Simulation summary

compound & system & method & remark & thermodynamic transition level ε(+3/+2) relative to the valence band maximum of amorphous In3GaZn2O8 [eV] & thermodynamic transition level ε(+3/+1) relative to the valence band maximum of amorphous In3GaZn2O8 [eV] & thermodynamic transition level ε(+2/+1) relative to the valence band maximum of amorphous In3GaZn2O8 [eV] \\
\hline
W substituting for In near the a-Al2O3/a-In3GaZn2O8 interface & at a depth of 0.3 Å in amorphous In3GaZn2O8 from interface 1 & HSE06 & one site in one model; one charge is only metastable; the glass itself may hold the carrier; this method missed its lab check & 3.07 & 3.01 & 2.96 \\